{"compound": "AgCu2InS4", "space_group": "I-42m", "system": "on the lattice of AgCu2GaS4", "method": "r2SCAN+D3(BJ)", "calculated energy band gap [eV]": 0.00}
{"compound": "Ta8Si3C", "space_group": "P-3m1", "method": "HSE", "electronic density of states near the Fermi level (within about 0.4 eV) [states/eV per atom]": 0.359, "highest Γ-point phonon frequency of the simulation cell [cm⁻¹]": 531.6, "alloy formation enthalpy from the P-3m1 parent compounds Ta2C and Ta2Si [meV/atom]": 150.4}
{"compound": "AgGaSiSe4", "space_group": "I-4", "method": "r2SCAN+D3(BJ)", "cell volume per atom [Å³ per atom]": 24.2}
{"compound": "yttrium vanadium oxide (YVO4)", "space_group": "P4/nbm, no. 125", "method": "HSE", "calculated energy band gap [eV]": 3.73, "experimental value": "YVO4 (I41/amd): band gap 3.8 eV"}